Calculated properties

## reaction 3 Al(CH3)3(g) + ZrI4(g) → ZrAl3(s) + 5/2 C2H6(g) + 4 CH3I(g)
RPBE//rev-vdW-DF2 results
remark: this method missed its lab check, putting depositions too far uphill
reaction energy (electronic): 1.83 eV
reaction free energy ΔG(T = 200 °C, pi = 1 bar for each gas): 1.53 eV
reaction free energy ΔG(T = 300 °C, pi = 1 bar for each gas): 1.43 eV
reaction free energy ΔG(T = 400 °C, pi = 1 bar for each gas): 1.34 eV

## Mo(CO)₆(g) + 4 Si₂Cl₆(g) → MoSi₂(s) + 6 SiCl₄(g) + 6 CO(g)
r²SCAN+rVV10//rev-vdW-DF2 results
remark: this method missed its lab check, putting depositions too far uphill
reaction energy (electronic): 3.15 eV
reaction free energy ΔG(T = 200 °C, pi = 1 bar for each gas): -1.62 eV
reaction free energy ΔG(T = 300 °C, pi = 1 bar for each gas): -2.52 eV
reaction free energy ΔG(T = 400 °C, pi = 1 bar for each gas): -3.39 eV

## reaction WCl₅(g) + 5/2 CH₃CH₂OH(g) → W(s) + 5/2 CH₃CHO(g) + 5 HCl(g), per W atom deposited
rev-vdW-DF2 results
remark: this method missed its lab check, putting depositions too far uphill
reaction energy (electronic): 2.91 eV
reaction free energy ΔG(T = 200 °C, pi = 1 bar for each gas): -0.37 eV
reaction free energy ΔG(T = 300 °C, pi = 1 bar for each gas): -0.91 eV
reaction free energy ΔG(T = 400 °C, pi = 1 bar for each gas): -1.46 eV

## reaction 2 Cu(s) + Cu(P(CH3)3)(acac)(g) → Cu3P(s) + 3 C(s) + CO2(g) + 4 CH4(g), acac: acetylacetonate
RPBE//rev-vdW-DF2 results
remark: this method missed its lab check, putting depositions too far uphill
reaction energy (electronic): -2.19 eV
reaction free energy ΔG(T = 200 °C, pi = 1 bar for each gas): -4.82 eV
reaction free energy ΔG(T = 300 °C, pi = 1 bar for each gas): -5.31 eV
reaction free energy ΔG(T = 400 °C, pi = 1 bar for each gas): -5.79 eV

## reaction 2 Ni(iPr-dad)2(g) + 3/2 SiHCl3(g) → Ni2Si(s) + 2 iPr-dad(g) + 1/2 SiCl4(g) + 2 CH3CHCH2(g) + 2 CH2CCH2(g) + 4 HCN(g) + 7/2 H2(g) + 5/2 HCl(g), iPr-dad: 1,4-diisopropyl-1,4-diazabutadiene
r²SCAN+rVV10//rev-vdW-DF2 results
remark: this method missed its lab check, putting depositions too far uphill
reaction energy (electronic): 14.48 eV
reaction free energy ΔG(T = 200 °C, pi = 1 bar for each gas): 2.76 eV
reaction free energy ΔG(T = 300 °C, pi = 1 bar for each gas): 0.66 eV
reaction free energy ΔG(T = 400 °C, pi = 1 bar for each gas): -1.43 eV

## the reaction 5 Ti(CH3)Cl3(g) + 54 SiH2I2(g) → Ti5Si3(s) + 36 SiHI3(g) + 15 SiH3Cl(g) + 11 H2(g) + 5 CH4(g)
RPBE//rev-vdW-DF2 results
remark: this method missed its lab check, putting depositions too far uphill
reaction energy (electronic): -0.98 eV
reaction free energy ΔG(T = 200 °C, pi = 1 bar for each gas): -2.48 eV
reaction free energy ΔG(T = 300 °C, pi = 1 bar for each gas): -2.82 eV
reaction free energy ΔG(T = 400 °C, pi = 1 bar for each gas): -3.23 eV

## reaction Ni(iPr-dad)2(g) + 5 CH3OH(g) → Ni(s) + 4 HCN(g) + 5 CO(g) + 12 CH4(g), iPr-dad: 1,4-diisopropyl-1,4-diazabutadiene
rev-vdW-DF2 results
remark: this method missed its lab check, putting depositions too far uphill
reaction energy (electronic): 4.98 eV
reaction free energy ΔG(T = 200 °C, pi = 1 bar for each gas): -7.21 eV
reaction free energy ΔG(T = 300 °C, pi = 1 bar for each gas): -9.43 eV
reaction free energy ΔG(T = 400 °C, pi = 1 bar for each gas): -11.62 eV

## reaction Ru(CH2CHCHCH2)(PhEt)(g) + 26/3 O3(g) → Ru(s) + 12 CO2(g) + 6 H2(g) + 2 H2O(g), PhEt: ethylbenzene
RPBE//rev-vdW-DF2 results
remark: this method missed its lab check, putting depositions too far uphill
reaction energy (electronic): -64.60 eV
reaction free energy ΔG(T = 200 °C, pi = 1 bar for each gas): -71.61 eV
reaction free energy ΔG(T = 300 °C, pi = 1 bar for each gas): -72.93 eV
reaction free energy ΔG(T = 400 °C, pi = 1 bar for each gas): -74.25 eV

## the reaction TiCpCl3(g) + 5 Al(C2H5)3(g) → Al3Ti(s) + AlCp(g) + AlCl3(g) + 15 C2H4(g) + 15/2 H2(g)
RPBE//rev-vdW-DF2 results
remark: this method missed its lab check, putting depositions too far uphill
reaction energy (electronic): 12.26 eV
reaction free energy ΔG(T = 200 °C, pi = 1 bar for each gas): -1.20 eV
reaction free energy ΔG(T = 300 °C, pi = 1 bar for each gas): -3.55 eV
reaction free energy ΔG(T = 400 °C, pi = 1 bar for each gas): -5.88 eV

## reaction Mo(CH2CHCH2)Cp(CO)2(g) + 16/3 O3(g) → Mo(s) + 8 CO2(g) + 2 CO(g) + 5 H2(g)
optB88-vdW//rev-vdW-DF2 results
remark: this method missed its lab check, putting depositions too far uphill
reaction energy (electronic): -37.41 eV
reaction free energy ΔG(T = 200 °C, pi = 1 bar for each gas): -43.47 eV
reaction free energy ΔG(T = 300 °C, pi = 1 bar for each gas): -44.59 eV
reaction free energy ΔG(T = 400 °C, pi = 1 bar for each gas): -45.70 eV

## the reaction ZrF4(g) + 4 SiH3N(CH3)2(g) → ZrSi2(s) + 4 CH3NCH2(g) + 2 SiF2(g) + 8 H2(g)
rev-vdW-DF2 results
remark: this method missed its lab check, putting depositions too far uphill
reaction energy (electronic): 7.70 eV
reaction free energy ΔG(T = 200 °C, pi = 1 bar for each gas): 1.32 eV
reaction free energy ΔG(T = 300 °C, pi = 1 bar for each gas): 0.20 eV
reaction free energy ΔG(T = 400 °C, pi = 1 bar for each gas): -0.93 eV

## reaction Pt(MeCp)(CH3)3(g) + 9 (CH3)2NNH2(g) → Pt(s) + 9 CH3NCH2(g) + 9 HCN(g) + 17 H2(g)
rev-vdW-DF2 results
remark: this method missed its lab check, putting depositions too far uphill
reaction energy (electronic): 16.55 eV
reaction free energy ΔG(T = 200 °C, pi = 1 bar for each gas): -5.04 eV
reaction free energy ΔG(T = 300 °C, pi = 1 bar for each gas): -8.56 eV
reaction free energy ΔG(T = 400 °C, pi = 1 bar for each gas): -12.13 eV